We ran r2SCAN+rVV10 shifted to the HSE06 gap on AgCl3 in R-3m, No. 166 and found that its ordinary refractive index at 589 nm is 1.92 and its refractive index along the c axis at 589 nm is 3.88.
When LaSrLiO3 in Pnma, No. 62 is calculated with r2SCAN shifted to the HSE06 gap, the RI at 589 nm (along a) is 1.96, the refractive index for 589 nm light polarised parallel to the b-axis is 1.99 and the refractive index along the c axis at 589 nm is 1.98.
When Sm2SeCl4 in C2/c, No. 15 is calculated with r2SCAN+rVV10 shifted to the HSE06 gap, the refractive index for 589 nm light polarised parallel to the b-axis is 2.15, the RI at 589 nm (vibration direction 8° from a) is 2.17 and the refractive index at 589 nm nearly normal to the ab plane is 2.25.
We ran r2SCAN+rVV10 shifted to the HSE06 gap on Pb2LiBr4Cl in C2/m, No. 12 and found that its RI at 589 nm (vibration direction 4° from a) is 2.35, its refractive index at 589 nm nearly normal to the ab plane is 2.36 and its refractive index for 589 nm light polarised parallel to the b-axis is 2.40.
We ran r2SCAN+rVV10 shifted to the HSE06 gap on SnAuLaTe3 in Cmcm, No. 63 and found that its RI at 589 nm (along a) is 5.56, its refractive index for 589 nm light polarised parallel to the b-axis is 4.94 and its refractive index along the c axis at 589 nm is 4.32.
We ran r2SCAN+rVV10 shifted to the HSE06 gap on TeSe3O in P1 and found that its RI at 589 nm (vibration direction 21° from a) is 3.01, its real part of the refractive index at 589 nm with the electric field 20° off the b axis is 3.75 and its refractive index n for 589 nm light polarised at 7° to the c axis is 4.82.
We ran r2SCAN shifted to the HSE06 gap on NbBi3O7 in P-1, No. 2 and found that its refractive index n for 589 nm light polarised at 21° to the c axis is 2.47, its real part of the refractive index at 589 nm with the electric field 20° off the b axis is 2.51 and its RI at 589 nm (vibration direction 24° from a) is 2.52.
When Na3Pr2NdSe6 in C2/m is calculated with r2SCAN+rVV10 shifted to the HSE06 gap, the refractive index n for 589 nm light polarised normal to (001) is 2.46, the refractive index for 589 nm light polarised parallel to the b-axis is 2.64 and the RI at 589 nm (along a) is 2.64.
We ran r2SCAN shifted to the HSE06 gap on Ac2SF4 in R-3m, No. 166 and found that its ordinary refractive index at 589 nm is 1.93 and its refractive index along the c axis at 589 nm is 1.90.
When CrAlCl6 in C2, No. 5 is calculated with r2SCAN+U+rVV10 shifted to the HSE06 gap, the refractive index n for 589 nm light polarised normal to (001) is 1.88, the RI at 589 nm (along a) is 1.95 and the refractive index for 589 nm light polarised parallel to the b-axis is 1.95.
We ran r2SCAN+rVV10 shifted to the HSE06 gap on PdCs2SeS in Imm2, No. 44 and found that its RI at 589 nm (along a) is 3.01, its refractive index for 589 nm light polarised parallel to the b-axis is 2.14 and its refractive index along the c axis at 589 nm is 2.50.
When MnH2Cl4 in C2/m, No. 12 is calculated with r2SCAN+U+rVV10 shifted to the HSE06 gap, the refractive index n for 589 nm light polarised at 30° to the c axis is 1.67, the refractive index for 589 nm light polarised parallel to the b-axis is 1.71 and the RI at 589 nm (vibration direction 25° from a) is 1.88.
We ran r2SCAN shifted to the HSE06 gap on Rb2CdH4 in Pnma and found that its RI at 589 nm (along a) is 1.77, its refractive index for 589 nm light polarised parallel to the b-axis is 1.77 and its refractive index along the c axis at 589 nm is 1.76.
We ran r2SCAN shifted to the HSE06 gap on IrGd6O12 in R-3, No. 148 and found that its ordinary refractive index at 589 nm is 2.54 and its refractive index along the c axis at 589 nm is 2.77.
When PaTlRbCl6 in P-31c, No. 163 is calculated with r2SCAN+rVV10 shifted to the HSE06 gap, the ordinary refractive index at 589 nm is 1.71 and the refractive index along the c axis at 589 nm is 1.68.
When LiBa2ReN4 in P21/m is calculated with r2SCAN shifted to the HSE06 gap, the refractive index for 589 nm light polarised parallel to the b-axis is 2.42, the index of refraction at 589 nm approximately perpendicular to the bc-plane is 2.46 and the refractive index n for 589 nm light polarised at 8° to the c axis is 2.48.
When C7H2Br2FN in P2_1/c, No. 14 is calculated with r2SCAN+rVV10 shifted to the HSE06 gap, the RI at 589 nm (vibration direction 32° from a) is 1.55, the refractive index for 589 nm light polarised parallel to the b-axis is 2.04 and the refractive index n for 589 nm light polarised at 34° to the c axis is 2.13.
We ran r2SCAN shifted to the HSE06 gap+SOC on Tl5NaI6 in C2/m, No. 12 and found that its refractive index for 589 nm light polarised parallel to the b-axis is 2.61, its refractive index at 589 nm nearly normal to the ab plane is 2.62 and its RI at 589 nm (vibration direction 3° from a) is 2.64.
We ran r2SCAN+rVV10 shifted to the HSE06 gap on AcPm2Rb3Te6 in C2/m, No. 12 and found that its refractive index n for 589 nm light polarised normal to (001) is 2.53, its refractive index for 589 nm light polarised parallel to the b-axis is 2.78 and its RI at 589 nm (along a) is 2.78.
We ran r2SCAN+rVV10 shifted to the HSE06 gap on MgK2CsBr5 in Immm, No. 71 and found that its RI at 589 nm (along a) is 1.72, its refractive index for 589 nm light polarised parallel to the b-axis is 1.71 and its refractive index along the c axis at 589 nm is 1.72.
We ran r2SCAN shifted to the HSE06 gap on CeNF in R-3m, No. 166 and found that its ordinary refractive index at 589 nm is 3.34 and its refractive index along the c axis at 589 nm is 3.12.
When C9H12N4O2S in C2/m, No. 12 is calculated with r2SCAN+rVV10 shifted to the HSE06 gap, the refractive index for 589 nm light polarised parallel to the b-axis is 1.53, the refractive index n for 589 nm light polarised at 59° to the c axis is 1.87 and the RI at 589 nm (vibration direction 30° from a) is 2.02.
We ran r2SCAN+rVV10 shifted to the HSE06 gap on UGaI4 in C2/m, No. 12 and found that its refractive index for 589 nm light polarised parallel to the b-axis is 2.17, its index of refraction at 589 nm approximately perpendicular to the bc-plane is 2.18 and its refractive index n for 589 nm light polarised at 3° to the c axis is 2.37.
When NpTlH2Cl8 in P-1, No. 2 is calculated with r2SCAN+rVV10 shifted to the HSE06 gap, the real part of the refractive index at 589 nm with the electric field 44° off the b axis is 1.90, the RI at 589 nm (vibration direction 39° from a) is 1.94 and the refractive index n for 589 nm light polarised at 29° to the c axis is 2.02.